1. Rb2Li11Se6 (R3m, No. 160): DFT-r2SCAN density 2.68 g/cm³, energy above competing phases 62 meV/atom, cohesive energy 3.07 eV/atom, states at Fermi level 0.04 per eV per atom
2. MnSeO4 (Cmcm, No. 63): DFT-r2SCAN largest atomic moment 4.14 μB, magnetisation 0.00 T, lead of parallel spins over the best other order -21 meV per magnetic atom; vs lab value: ordered moment 4.76 μB (α, NiSO4 type, for Mn, 5 K, neutron diffraction)
3. NbRhBe4 (Cmmm, No. 65): DFT-r2SCAN net moment 0.00 μB/atom
4. TiCuAl (Imma, No. 74): DFT-r2SCAN largest atomic moment 0.97 μB, magnetisation 0.35 T, size of the spin polarisation at Fermi level 15 %, lead of parallel spins over the best other order 31 meV per magnetic atom
5. NaH6AsO6 (R3): r2SCAN+rVV10 net moment 0.00 μB/atom
6. NiMn3Fe4O12 (R32, No. 155): r2SCAN+U net moment 0.00 μB/atom
7. Ca2LaMg (P4/mmm, No. 123): DFT-r2SCAN volume 36.1 Å³/atom
8. Co8Ni3Cu3 (P-6m2, No. 187): DFT-r2SCAN volume 10.8 Å³/atom
9. K2TiAs2 (Ibam, No. 72): DFT-PBE energy of formation -0.66 eV/atom
10. Y8Th3Co6Cd2 (Cm, No. 8): DFT-PBE energy of formation -0.18 eV/atom
11. GdB2 (P6/mmm, No. 191): DFT-r2SCAN density 7.96 g/cm³, cohesive energy 5.99 eV/atom, states at Fermi level 0.42 per eV per atom; vs lab value: density 7.92 g/cm³ (hexagonal)
12. cubic perovskite CsHgF3 (Pm-3m): DFT-r2SCAN shear modulus 19 GPa, Young's modulus 52 GPa
13. Ba2NCl (R-3m): HSEsol volume 26.7 Å³/atom
14. Ba2CuOsO6 (I4/mmm, No. 139): DFT-r2SCAN net moment 0.26 μB/atom
15. Ta2MoS6 (Cm, No. 8): r2SCAN+rVV10 energy of formation -1.12 eV/atom
16. BaHfN2 (P4/nmm, No. 129): DFT-r2SCAN density 7.97 g/cm³, energy above competing phases -129 meV/atom, cohesive energy 6.07 eV/atom